Computed values

aqueous cleavage of the Ge-Ge bond of Ge(OH)2-Ge on an edge of a ten-atom cage cut from germanium and capped with H, as on a (100) face (a cluster model of germanium) by HF2⁻, 3 further explicit waters, etchant at 1 mol/L, an alternative to the lowest path found, direct path with no adduct
functional: ωB97M-V/SMD//B3LYP-D4
remark: this method missed its lab check; ωB97M-V's barriers for Ge and SiGe are far above those from measured etch rates
overall free-energy barrier ΔG‡ (25 °C, largest climb from the reactants or any earlier minimum): 115.1 kJ/mol

aqueous-phase attack of the OH⁻ ion that cleaves the Si–N bond of Si(NH₂)₂F-NHSiH₃ (a cluster representing silicon nitride), 6 further explicit waters, etchant at 1 mol/L, an alternative to the lowest path found, associative path
functional: PBE0-D3(BJ)/SMD//B3LYP-D4
remark: this method missed its lab check; ωB97M-V's Si-N barriers are far below those from measured etch rates
overall free-energy barrier ΔG‡ (25 °C, largest climb from the reactants or any earlier minimum): 48.6 kJ/mol